crystal & space group & case & method & remark & result & observed \\
\hline
tetragonal YGe₂ & I4₁/amd, tetragonal & -1% biaxial strain parallel to (001) & SCAN+rVV10 & - & density of states within about 0.2 eV of the Fermi energy 0.340 states/eV per atom & - \\
monoclinic C₁₀H₄F₃NO₂S & P2₁/c, monoclinic & under an applied pressure of 2 GPa & LAK & - & computed bandgap energy 2.98 eV & - \\
monoclinic La₂Ni₂O₅ & C2/c, monoclinic & under an applied pressure of 2 GPa & PET-OMat-S (machine-learned potential) & - & cell volume per atom 12.9 Å3/atom & - \\
tetragonal AgIn₄AlSe₈ & P4̄2m, tetragonal & - & HSE03 & - & computed bandgap energy 1.15 eV & - \\
rhombohedral CaB₂GeO₆ & R3̄, rhombohedral & - & HSE06 hybrid DFT & - & computed bandgap energy 6.74 eV & - \\
tetragonal Sc₂FeZn₄Ge₂ & I4/mmm, tetragonal & - & GGA-PBEsol & - & compression modulus 96 GPa & - \\
monoclinic RbAlP & C2/m, monoclinic & - & GGA-PBEsol & - & average electron effective mass 0.42 m_0 & - \\
K2CaSnO4 & P2/m & - & DD-RSH-CAM & - & computed bandgap energy 5.24 eV & - \\
monoclinic P₂TeSe₈ & C2/m, monoclinic & - & r2SCAN+D3(BJ) & doubtful: it relaxed to a cell whose proportions differ from the given one's by over 8% & cell volume per atom 29.3 Å3/atom & - \\
trigonal Ti₂PdNi₃Al₂ & P3m1, trigonal & under uniaxial strain of +2% in the [11̄00] direction & r2SCAN meta-GGA & - & cell volume per atom 13.9 Å3/atom & - \\
Ir2Rh4Al3Sn3 & Pmmm & - & r2SCAN meta-GGA & - & density of states within about 0.4 eV of the Fermi energy 0.374 states/eV per atom & - \\
trigonal NiAgB₂Br₈ & P3̄m1, trigonal & - & vdW-DF-C09 & doubtful: the average over energy may be far from the value at the Fermi level itself, and can even change the other way & density of states within about 0.4 eV of the Fermi energy 0.288 states/eV per atom & - \\
rhombohedral LuSc₃Ru₆Ni₂ & R3m, rhombohedral & - & GGA-PBEsol & - & E_f -0.39 eV/atom & - \\
monoclinic Rb₂ScSbSe₄ & P2/m, monoclinic & - & SevenNet-0 (machine-learned potential) & - & lowest zone-center optical phonon frequency (negative if imaginary) -32.95 cm-1 & - \\
rhombohedral Ir₃Co₄ & R3m, rhombohedral & under uniaxial strain of -1% in the [11̄00] direction & HSE06 hybrid DFT & - & density of states within about 0.2 eV of the Fermi energy 0.407 states/eV per atom; spin polarization around the Fermi energy -4.00 %; largest local spin magnetic moment μ_spin 2.235 Bohr magnetons & - \\
CrFe3Se4 & P-43m & - & r2SCAN meta-GGA & doubtful & E_f -0.25 eV/atom & - \\
Rb3NiH6 & Fm-3m & - & HSE06 hybrid DFT & - & lowest zone-center optical phonon frequency (negative if imaginary) 72.59 cm-1 & - \\
trigonal CaH₂Te₂ & P3̄m1, trigonal & - & r2SCAN+rVV10 & - & c13 7.48 GPa; c33 17.38 GPa; c44 9.46 GPa; Poisson's ratio (Voigt–Reuss–Hill average) 0.325 & - \\
orthorhombic SrIrNi & Imma, orthorhombic & - & SevenNet-0 (machine-learned potential) & - & G_VRH 28.22 GPa; VRH-averaged elastic modulus E 77.14 GPa; Poisson's ratio (Voigt–Reuss–Hill average) 0.367; longitudinal sound velocity v_l (polycrystalline) 3.618 km/s; polycrystalline transverse sound velocity 1.660 km/s; elastic Debye temperature θ_D 211.4 K & - \\
cubic MgIrAgIn & P4̄3m, cubic & - & MACE-MPA-0 (machine-learned potential) & - & compression modulus 105 GPa & - \\
tetragonal AgAlSiSe₄ & I4̄, tetragonal & - & SevenNet-0 (machine-learned potential) & - & compression modulus 33 GPa & - \\
trigonal InAl₅P₂As₄ & P3m1, trigonal & (0001) biaxial strain, ε_∥ = -1.5%, ε_⊥ = 0 & HLE17 & doubtful & average electron effective mass 0.39 m_0 & - \\
Lu2S3 & R-3m & - & HSE06+D3 & - & lattice constant a 3.903 angstrom; unit-cell edge length c 29.00 angstrom; ρ 5.808 g/cm^3; mean NN distance 2.625 angstrom; d_min(Lu–first shell) 2.566 angstrom; longest Lu–neighbour distance in the first coordination sphere 2.865 angstrom & Lu2S3 (corundum, R-3c): density = 6.26 g/cm³ \\
orthorhombic IrTl₂AsO₈ & Cmmm, orthorhombic & - & GGA-PBEsol & - & cell volume per atom 12.4 Å3/atom & - \\